Simulation summary

Calculations on (CH3)2AlCl adsorbed on unterminated Cu(100) (coverage 0.99 per nm², intact) with r2SCAN+rVV10 (remark: this method missed its lab check; counts from the monomer, though the vapour can be largely dimers) yield an adsorption energy, defined as E(adsorbate/surface) − E(surface) − E(free adsorbate) of -1.54 eV.